Simulation summary

We ran r²SCAN+rVV10 on SbAsTe3 in Pnma (at 300 K) and found that its median free path (heat carriers) is 16 nm, its median speed (heat carriers) is 1.2 km/s and its median lifetime (heat carriers) is 11 ps.

We ran r2SCAN meta-GGA on Pb8Zn(BO3)6 in R-3 (at 300 K) and found that its median free path (heat carriers) is 5.6 nm, its median speed (heat carriers) is 1.3 km/s and its median lifetime (heat carriers) is 4.5 ps.

We ran r²SCAN+rVV10 on WMo3Te2Se6 in P-6m2 (at 300 K) and found that its median free path (heat carriers) is 120 nm, its median speed (heat carriers) is 2.6 km/s and its median lifetime (heat carriers) is 40 ps.

We ran r2SCAN meta-GGA on DyBi2O4Cl in P4/mmm (at 600 K) and found that its median free path (heat carriers) is 12 nm, its median speed (heat carriers) is 2.2 km/s and its median lifetime (heat carriers) is 5.5 ps.

We ran r²SCAN+rVV10 on Sr4TeSe3 in P2/c (at 600 K) and found that its median free path (heat carriers) is 18 nm, its median speed (heat carriers) is 2.0 km/s and its median lifetime (heat carriers) is 8.1 ps.

We ran r²SCAN+rVV10 on PrTeCl in P4/nmm (at 600 K) and found that its median free path (heat carriers) is 6.5 nm, its median speed (heat carriers) is 2.2 km/s and its median lifetime (heat carriers) is 3.3 ps.

We ran r2SCAN meta-GGA on tetragonal spinel Cu2GeO4 (at 300 K) and found that its median free path (heat carriers) is 70 nm, its median speed (heat carriers) is 3.2 km/s and its median lifetime (heat carriers) is 20 ps.

When LiBaZr2F11 in I4/m (at 300 K) is calculated with r2SCAN meta-GGA, the median free path (heat carriers) is 19 nm, the median speed (heat carriers) is 2.6 km/s and the median lifetime (heat carriers) is 5.9 ps.

When AlTaO4 in I41md (at 300 K) is calculated with r2SCAN meta-GGA, the median free path (heat carriers) is 38 nm, the median speed (heat carriers) is 3.0 km/s and the median lifetime (heat carriers) is 11 ps.

When In2Ga3P3S3 in Pmm2 (at 300 K) is calculated with r2SCAN meta-GGA, the median free path (heat carriers) is 44 nm, the median speed (heat carriers) is 2.1 km/s and the median lifetime (heat carriers) is 25 ps.

When SnGe2O4 in P42/mbc (at 300 K) is calculated with r2SCAN meta-GGA, the median free path (heat carriers) is 110 nm, the median speed (heat carriers) is 2.7 km/s and the median lifetime (heat carriers) is 33 ps.

We ran r²SCAN+rVV10 on SrCa5Te6 in C2/m (at 300 K) and found that its median free path (heat carriers) is 50 nm, its median speed (heat carriers) is 2.0 km/s and its median lifetime (heat carriers) is 24 ps.

We ran r2SCAN meta-GGA on Mg2ZnWN4 in I-42m (at 300 K) and found that its median free path (heat carriers) is 190 nm, its median speed (heat carriers) is 3.4 km/s and its median lifetime (heat carriers) is 51 ps.

We ran r2SCAN meta-GGA on ZnSiTeO6 in P-31c (at 300 K) and found that its median free path (heat carriers) is 28 nm, its median speed (heat carriers) is 3.8 km/s and its median lifetime (heat carriers) is 7.8 ps.

When CsNaHfO3 in Cmcm (at 600 K) is calculated with r2SCAN meta-GGA, the median free path (heat carriers) is 9.0 nm, the median speed (heat carriers) is 2.2 km/s and the median lifetime (heat carriers) is 5.0 ps.

We ran r2SCAN meta-GGA on Mo3Se4 in R-3 (at 300 K) and found that its median free path (heat carriers) is 56 nm, its median speed (heat carriers) is 2.3 km/s and its median lifetime (heat carriers) is 24 ps.